Calculated properties

When zinc-blende GaSb in F-43m (+4.5% biaxial strain in the (001) plane) is calculated with DFT-r2SCAN, the volume is 30.3 Å³/atom.